Calculated properties

## monoclinic ZrO2 [P21/c], Mn on Zr's site, charge -1, spin 2, about C1 symmetry, nucleus: Zr with 7 O at 2.06 to 2.31 Å, 3.3 Å from the atom with the most spin
DD-PBE0 on HSE06 geometries results
remark: hardly checked against measurements for such a metal; the isotropic part is numerically unsure by about 3 MHz; the isotropic part lacks core polarization
⁹¹Zr isotropic hyperfine coupling constant: -1.84 MHz

## ordered Hf<sub>0.5</sub>Zr<sub>0.5</sub>O<sub>2</sub> [Pc], substitutional platinum impurity at the hafnium site (Pt<sub>Hf</sub>), polar orthorhombic phase, Hf and Zr in alternate (001) planes, charge -3, spin 1/2, about C1 symmetry, nucleus: Zr with 7 O at 2.07 to 2.32 Å, 3.9 Å from the atom with the most spin
DD-PBE0 on HSE06 geometries results
remark: hardly checked against measurements for such a metal; this charge is never the stable one; the isotropic part is numerically unsure by about 3 MHz; the isotropic part lacks core polarization
⁹¹Zr isotropic hyperfine coupling constant: -6.36 MHz